Simulation summary

When neutral antisite indium on the gallium sublattice (In_Ga) (site 1 of 3) in triclinic InGaAs2 (P1) (24-site supercell) is calculated with r²SCAN, the mean radial shift ⟨Δr⟩ of the defect's first neighbours (negative if inward) is 0.114 Å and the largest host-atom relaxation distance is 0.130 Å.
We ran rev-vdW-DF2 on neutral antisite germanium on the tellurium sublattice (Ge_Te) (next to 6 Ge) in trigonal Sc2Ge2Te5 (P-3m1) (36-site supercell) and found that its mean radial shift ⟨Δr⟩ of the defect's first neighbours (negative if inward) is -0.263 Å and its largest host-atom relaxation distance is 0.265 Å.
We ran GGA-PBE on neutral antisite aluminum on the arsenic sublattice (Al_As) (site 4 of 4) in trigonal Al3As2Sb (P3m1) (36-site supercell) and found that its mean radial shift ⟨Δr⟩ of the defect's first neighbours (negative if inward) is 0.056 Å and its largest host-atom relaxation distance is 0.076 Å.
We ran r²SCAN on neutral antisite vanadium on the silicon sublattice in A15 trivanadium silicide (Pm-3n) (32-site supercell) and found that its mean radial shift ⟨Δr⟩ of the defect's first neighbours (negative if inward) is 0.015 Å and its largest host-atom relaxation distance is 0.018 Å.
When a neutral silicon-site vacancy (V_Si) (next to 6 Co, 1 Cr and 6 Si) in rhombohedral CrCo3Si4 (R3) (32-site supercell) is calculated with GGA-PBEsol, the mean radial shift ⟨Δr⟩ of the defect's first neighbours (negative if inward) is -0.026 Å and the largest host-atom relaxation distance is 0.101 Å.
We ran GGA-PBEsol on a neutral Mo-on-Hf antisite in HfZrWMo3 (R3m) (24-atom cell) and found that its mean radial shift ⟨Δr⟩ of the defect's first neighbours (negative if inward) is -0.014 Å and its largest host-atom relaxation distance is 0.020 Å.
When neutral antisite silicon on the carbon sublattice (Si_C) in cubic Si7C (P-43m) (32-site supercell) is calculated with GGA-PBE, the mean radial shift ⟨Δr⟩ of the defect's first neighbours (negative if inward) is 0.355 Å and the largest host-atom relaxation distance is 0.355 Å.
We ran r²SCAN on a neutral lithium-site vacancy (V_Li) (8-fold site) in rhombohedral Li2AgIn2 (R3m) (35-site supercell) and found that its mean radial shift ⟨Δr⟩ of the defect's first neighbours (negative if inward) is -0.230 Å and its largest host-atom relaxation distance is 0.335 Å.